Computed values

| Crystal | Space group | Case | Functional | Remark | Result |
|---|---|---|---|---|---|
| Li2RhIn | #216 | - | PW91 | - | electronic density of states near the Fermi level (within about 0.2 eV) 0.369 states/eV per atom; average Fermi velocity 7.341 10⁵ m/s |
| W3TiSi5 | #8 | - | r2SCAN | - | electronic density of states near the Fermi level (within about 0.2 eV) 0.185 states/eV per atom |
| TiAl2 | #65 | - | PBE | - | electronic density of states near the Fermi level (within about 0.2 eV) 0.443 states/eV per atom |
| MoOF2 | P4/mmm | at 3 GPa | rSCAN | - | electronic density of states near the Fermi level (within about 0.2 eV) 0.682 states/eV per atom; average Fermi velocity 4.087 10⁵ m/s |
| RuTiCN | #156 | - | PBE | - | electronic density of states near the Fermi level (within about 0.2 eV) 0.566 states/eV per atom |
| Mg5In | #189 | [0001] axis strained uniaxially by -1.5% | LDA | doubtful | electronic density of states near the Fermi level (within about 0.2 eV) 0.391 states/eV per atom |
| RuNi2Si6 | #164 | - | LAK | - | electronic density of states near the Fermi level (within about 0.2 eV) 0.240 states/eV per atom |
| RuNbO4 | #65 | - | r2SCAN | - | electronic density of states near the Fermi level (within about 0.2 eV) 0.597 states/eV per atom |